monoclinic HfO2 (#14), Pb_Hf, charge -1, spin 1/2, about C1 symmetry, nucleus: O with 3 Hf at 2.12 to 2.21 Å and 1 Pb at 2.40 Å, 2.4 Å from the atom with the most spin
functional: hybrid DFT (HSE06)
remark: this charge is never the stable one
principal ¹⁷O hyperfine value (smallest in size): -22.4 MHz
principal ¹⁷O hyperfine value (middle in size): -22.5 MHz
principal ¹⁷O hyperfine value (largest in size): -53.3 MHz
core-polarization part of the isotropic ¹⁷O hyperfine coupling: 8.16 MHz